First-principles data

amorphous Ga-Zn mixed oxide with a molar Ga-to-Zn ratio of 2:1, O atom (neighbours Ga at 1.85 Å (which has 4 O), Ga at 1.87 Å (3 O), Zn at 2.15 Å (5 O); 3.6 Å from the defect) at an O vacancy holding one H (charge 0; as H on metal; the missing O was bonded to 2 Ga and 1 Zn; nearest metals Ga at 1.8 Å, Ga at 1.9 Å, Zn at 3.3 Å, Ga at 3.3 Å and Ga at 3.3 Å) by HSE06 on r²SCAN geometries (remark: not checked against measurements; a learned potential made the glass; the structure isn't a minimum in HSE06; it may ionize in a larger cell; this form is never the stable one in HSE06) -> isotropic component of the ¹⁷O hyperfine tensor -68.5 MHz, ¹⁷O hyperfine tensor eigenvalue closest to zero -54.5 MHz, principal value of A(¹⁷O) with the second-largest magnitude -55.5 MHz, principal ¹⁷O HFCC (largest in magnitude) -95.6 MHz
amorphous In-Ga-Zn oxide (In:Ga:Zn = 5:1:3), O atom (neighbours In at 2.02 Å (which has 4 O), In at 2.17 Å (6 O), In at 2.18 Å (6 O); 3.15 Å from the defect) at an O vacancy with one H 2.3 Å away (charge 0; as H on metal; the missing O was bonded to 3 In and 1 Zn; the metals nearest to the vacant site are In at 1.9 Å, In at 2.0 Å, In at 2.7 Å, Zn at 2.7 Å and In at 3.4 Å) by r²SCAN (remark: not checked against measurements; a learned potential made the glass; the structure isn't a minimum in HSE06; this form is never the stable one in HSE06) -> isotropic component of the ¹⁷O hyperfine tensor -39.8 MHz, ¹⁷O hyperfine tensor eigenvalue closest to zero -27.2 MHz, principal value of A(¹⁷O) with the second-largest magnitude -27.9 MHz, principal ¹⁷O HFCC (largest in magnitude) -64.2 MHz